DFT results

Crystal, Symmetry, Case, Method, Remark, Highest zone-center phonon frequency [cm⁻¹]
WO3, P6/mmm, -, HSE06, without LO-TO splitting, 909
AlHgCoRh, F-43m, -, MACE-MPA-0 (machine-learned potential), without LO-TO splitting, 227
HgCdSSe, P3m1, -2.4% biaxial strain in the (0001) plane, r2SCAN, without LO-TO splitting, 259
CrCoFe6, I4/mmm, -, r2SCAN, doubtful; without LO-TO splitting, 293
Rb2HCl, P4/mmm, -, PBEsol, without LO-TO splitting, 383
BaAs2F8, C2/m, -, PET-MAD-S 1.6+D3(BJ) (machine-learned potential), without LO-TO splitting, 675
ScLaO, P4/nmm, -, r2SCAN, without LO-TO splitting, 406
Ni4VTa, Pmmn, -, PET-OMat-S (machine-learned potential), without LO-TO splitting, 298
GaMg2N, R-3m, -, HSE06, without LO-TO splitting, 533
WSb4, C2/c, -, PBEsol, without LO-TO splitting, 209
PdCu5Sn2, Pmm2, -, SevenNet-l3i5 (machine-learned potential), without LO-TO splitting, 204
Fe3Mn5, Cmmm, -, MEAM (force field), without LO-TO splitting, 212
FeCo3Sc2, P63/mmc, -, PBEsol, without LO-TO splitting, 319
Ag2Ni3Co5, Amm2, -, SevenNet-l3i5 (machine-learned potential), without LO-TO splitting, 297
W2Nb3, I4/mmm, -, PBEsol, without LO-TO splitting, 249
Co2Fe2Si, R-3m, -, LDA, without LO-TO splitting, 373
Al10N8AsP, C222, -, PET-MAD-S 1.6 (machine-learned potential), without LO-TO splitting, 772
C4H8N2Se4, C2/m, -, rVV10, without LO-TO splitting, 3095
BiSb5S2Te7, Cm, -, rVV10, without LO-TO splitting, 226
AlPd2Ni3, C2/m, -, PBEsol, without LO-TO splitting, 291
UNa2O3, C2/m, -, r2SCAN, doubtful; without LO-TO splitting, 526
AuNi2Te6, P-31m, -, HSE06, without LO-TO splitting, 224
PdNiPt2Ge2, P-4m2, -, MACE-MPA-0 (machine-learned potential), without LO-TO splitting, 250
GaSeS, P-1, -, PET-MAD-S 1.6+D3(BJ) (machine-learned potential), without LO-TO splitting, 412
SnCdK2Br6, R3, -, AM05, without LO-TO splitting, 152
Bi2SiN2O2, P-3m1, -, PBEsol, without LO-TO splitting, 1221
SrTiSb, I4/mmm, -, SevenNet-l3i5 (machine-learned potential), doubtful: it relaxed to a cell whose proportions differ from the given one's by over 8%; without LO-TO splitting, 170
Ga5RhU, P4/mmm, +0.8% uniaxial strain along [100], MACE-MPA-0 (machine-learned potential), without LO-TO splitting, 243
Sn2Re2S7Se, P3m1, -, rVV10, without LO-TO splitting, 353
C8H10, Pbca, -, LDA, without LO-TO splitting, 3350
UCu2F6, P321, -, SevenNet-0 (machine-learned potential), without LO-TO splitting, 393
ZrSn3S4Te4, C2, -, MACE-MPA-0 (machine-learned potential), without LO-TO splitting, 293